compound & system & functional & remark & result \\
\hline
bond-breaking step CH3CH2I* → CH2CH2I* + hydrogen adatom on molybdenum (110) with a preadsorbed C6H6 density of 1.7 nm⁻² & 1.75 nm² cell & rev-vdW-DF2 & this method missed its lab check on clean surfaces' barriers; the saddle is mainly another motion than the bond's breaking; a reactant or product has no intact minimum; further bonds break past the saddle & forward barrier Ea,fwd, referenced to the adsorbed reactant 0.00 eV \\
the reaction AlH(CH3)2* → AlH(CH3)* + CH3* on Al/Ni-terminated NiAl(110) precovered with 3.0 (EtCp) per nm² & 1.64 nm² cell & optB88-vdW//rev-vdW-DF2 & the same calculation in rev-vdW-DF2 missed its lab check on clean surfaces' barriers; the saddle has no imaginary mode on a rigid slab & forward barrier Ea,fwd, referenced to the adsorbed reactant 0.58 eV \\
surface reaction H2(ad) → 2 H(ad) on Ir(111) with coadsorbed cyclopentadienyl at 1.2 nm⁻² & 1.61 nm² cell & r²SCAN+rVV10//rev-vdW-DF2 & the same calculation in rev-vdW-DF2 missed its lab check on clean surfaces' barriers; the saddle is mainly another motion than the bond's breaking & forward barrier Ea,fwd, referenced to the adsorbed reactant 0.11 eV; reverse barrier height, Eb,rev, from products at infinite separation on the surface 1.18 eV; apparent activation barrier, referenced to the gas-phase reactant 0.02 eV \\
reaction Si2Cl6* → SiCl2SiCl3* + Cl* on Si-terminated CoSi2(111) precovered with 3.6 CO per nm² & 1.12 nm² cell & RPBE//rev-vdW-DF2 & the reactant is unbound in this method, so this means little & forward barrier Ea,fwd, referenced to the adsorbed reactant 1.69 eV \\
RhH(CO)4(a) → Rh(CO)4(a) + H(a) on the Rh(111) surface with a preadsorbed oxygen density of 7.9 atoms/nm² & 1.01 nm² cell & RPBE//rev-vdW-DF2 & a ligand is bound by another atom than usual; the layer rearranges into a higher form than its reference, and a lower one may exist; an adsorbed state may be short-lived; it may split as it lands; the search may have missed a lower arrangement of the layer; the saddle is mainly another motion than the bond's breaking; the reactant is unbound in this method, so this means little & forward barrier Ea,fwd, referenced to the adsorbed reactant 0.17 eV \\
the reaction Ru(cod)(CO)3* → Ru(cyclo[CCH2CH2CHCHCH2CH2CH])(CO)3* + H* on Ru(0001) precovered with 7.5 O per nm² & 1.59 nm² cell, cod: 1,5-cyclooctadiene & RPBE//rev-vdW-DF2 & a ligand is bound by another atom than usual & forward barrier Ea,fwd, referenced to the adsorbed reactant 1.03 eV \\
the reaction Ru(CH3NC(CH3)NCH2)(Me-amd)(CO)2* → Ru(Me-amd)(CO)2* + CH3NC(CH3)NCH2* on Al/Ru-terminated RuAl(110) & Me-amd: N,N'-dimethylacetamidinate & RPBE//rev-vdW-DF2 & the barrier may be far too high, as the path may not begin at the reactant's lowest pose & forward barrier Ea,fwd, referenced to the adsorbed reactant 0.88 eV \\
reaction NiCp(NO)* → Ni(NO)* + (Cp)* on Ni/Si-terminated NiSi(111) precovered with 2.6 H per nm² & 1.16 nm² cell & RPBE//rev-vdW-DF2 & DFT didn't follow the whole path & forward barrier Ea,fwd, referenced to the adsorbed reactant 0.96 eV; apparent activation barrier, referenced to the gas-phase reactant 0.44 eV; coverage-induced shift of the transition-state energy from its clean-surface value, both relative to the gas phase 0.24 eV \\
CH3NHCCH* → CH3NCCH* + H* step on the (101) face of Al/Cu-terminated θ-CuAl2 & - & r²SCAN+rVV10//rev-vdW-DF2 & the same calculation in rev-vdW-DF2 missed its lab check; the surface itself rearranges & forward barrier Ea,fwd, referenced to the adsorbed reactant 1.37 eV; apparent activation barrier, referenced to the gas-phase reactant -1.52 eV \\
AlCpCl2* → AlCpCl* + Cl* on the Al/Ir-terminated IrAl(110) surface & - & rev-vdW-DF2 & this method missed its lab check; an adsorbate's ring lies on the surface, and has nearly left its metal; the saddle has no imaginary mode on a rigid slab & forward barrier Ea,fwd, referenced to the adsorbed reactant 0.34 eV \\
aluminum–Br bond-breaking step Al(N(CH3)2)Br* → Al(N(CH3)2)* + Br* on the Al-terminated D023 ZrAl3(110) slab & - & optB88-vdW//rev-vdW-DF2 & the same calculation in rev-vdW-DF2 missed its lab check & forward barrier Ea,fwd, referenced to the adsorbed reactant 0.53 eV \\
elementary step SiH3CH3* → SiH2CH3* + H* on Si-terminated MoSi2(10-11) (hexagonal phase) & - & RPBE//rev-vdW-DF2 & the reactant is unbound in this method, so this means little & forward barrier Ea,fwd, referenced to the adsorbed reactant 0.69 eV \\
reaction Ni(cyclo[C(CHCH3)CHCHCHCH])* → Ni* + cyclo[C(CHCH3)CHCHCHCH]* on Ni-terminated δ-Ni2Si(100) (axes b < a < c) precovered with 15.3 Si per nm² & 1.05 nm² cell & r²SCAN+rVV10//rev-vdW-DF2 & the same calculation in rev-vdW-DF2 missed its lab check on clean surfaces' barriers; the saddle has no imaginary mode on a rigid slab; DFT didn't follow the whole path; the saddle is mainly another motion than the bond's breaking & forward barrier Ea,fwd, referenced to the adsorbed reactant 0.81 eV; reverse barrier height, Eb,rev, from products at infinite separation on the surface 0.71 eV \\
reaction SiH3N(CH3)2* → N(CH3)2* + SiH3* on Si-terminated Mo3Si(110) precovered with 3.7 N(CH3)2 per nm² & 1.35 nm² cell & rev-vdW-DF2 & this method missed its lab check on clean surfaces' barriers; the layer rearranges into a higher form than its reference, and a lower one may exist; the search may have missed a lower arrangement of the layer & forward barrier Ea,fwd, referenced to the adsorbed reactant 1.39 eV; coverage-induced shift of the transition-state energy from its clean-surface value, both relative to the gas phase 0.82 eV \\
reaction Ta((CH3)3CN)(N(CH3)2)3(NH)* → Ta((CH3)3CN)(N(CH3)2)2(NH)* + N(CH3)2* on N-terminated ε-TaN(10-11) & - & rev-vdW-DF2 & this method missed its lab check & forward barrier Ea,fwd, referenced to the adsorbed reactant 0.72 eV \\
CH3Br* → CH3* + Br* on the Si/Ti-terminated C54-TiSi2(131) surface (lattice parameters a < b < c) & - & optB88-vdW//rev-vdW-DF2 & the same calculation in rev-vdW-DF2 missed its lab check & forward barrier Ea,fwd, referenced to the adsorbed reactant 0.48 eV; apparent activation barrier, referenced to the gas-phase reactant -0.56 eV \\